DFT results

1. In<sub>5</sub>Th<sub>3</sub> (space group Cmcm, no. 63), Hg<sub>In</sub> (site 2 of 3), substituted fraction x = 1/20: MACE-MPA-0 (machine-learned potential) energy of substitution 0.14 eV